DFT results

1. alpha-quartz SiO2 (P3221), (0001) surface, 10.9 Å film: r2SCAN meta-GGA average nearest-neighbor distance 1.589 Å, extent of the slab's atomic coordinates along the surface normal 10.03 Å, minimum atomic pair distance r_min 1.513 Å
2. NaLiMgC₂O₆ (R3): DFT (PBE) θ_D from the mean sound velocity 524.2 K